First-principles data

Na3Ag4Sb4 (Immm) by r2SCAN+rVV10 -> calculated density 6.22 g/cc, energy above the convex hull of competing phases 29 meV/atom, cohesive energy 2.69 eV/atom, total DOS at the Fermi energy 0.33 per eV per atom
Na3SbS3 (P213) by r2SCAN+rVV10 -> calculated density 3.01 g/cc, energy above the convex hull of competing phases -36 meV/atom, cohesive energy 3.25 eV/atom
Ti4BN2 (Cmcm) by r2SCAN -> calculated density 4.97 g/cc, energy above the convex hull of competing phases 52 meV/atom, cohesive energy 6.34 eV/atom, total DOS at the Fermi energy 0.41 per eV per atom
α-BeO by r2SCAN -> calculated density 3.02 g/cc, energy above the convex hull of competing phases -2959 meV/atom, cohesive energy 6.28 eV/atom [experiment: density = 3.01 g/cm³ (α), cohesive energy = 283 kcal/mol (four-coordinate structure)]
Sc2BiAs (R-3m) by r2SCAN+rVV10 -> calculated density 6.65 g/cc, energy above the convex hull of competing phases 27 meV/atom, cohesive energy 4.72 eV/atom, total DOS at the Fermi energy 0.19 per eV per atom
LaRh3B2 (P6/mmm) by r2SCAN -> calculated density 9.52 g/cc, energy above the convex hull of competing phases 20 meV/atom, cohesive energy 6.16 eV/atom, total DOS at the Fermi energy 0.49 per eV per atom
TiMnSn4 (P6222) by r2SCAN -> calculated density 7.31 g/cc, energy above the convex hull of competing phases 34 meV/atom, cohesive energy 3.57 eV/atom, total DOS at the Fermi energy 0.44 per eV per atom
NiAuIn4 (P4/mmm) by r2SCAN -> calculated density 9.22 g/cc, energy above the convex hull of competing phases 2 meV/atom, cohesive energy 3.20 eV/atom, total DOS at the Fermi energy 0.35 per eV per atom
Ba2YCu2CoO7 (Ima2) by r2SCAN -> calculated density 6.08 g/cc, energy above the convex hull of competing phases 12 meV/atom, cohesive energy 5.29 eV/atom, total DOS at the Fermi energy 0.20 per eV per atom
NbMoTe4 (P-6m2) by optB86b-vdW -> calculated density 7.51 g/cc, energy above the convex hull of competing phases 27 meV/atom, total DOS at the Fermi energy 0.56 per eV per atom
In2Ta3Cl9 (C2/m) by r2SCAN -> calculated density 4.95 g/cc, energy above the convex hull of competing phases -9 meV/atom, cohesive energy 4.26 eV/atom
CdPo (F-43m) by r2SCAN -> calculated density 6.90 g/cc, energy above the convex hull of competing phases -205 meV/atom, total DOS at the Fermi energy 0.00 per eV per atom [experiment: density = 7.2 g/cm³ (sphalerite)]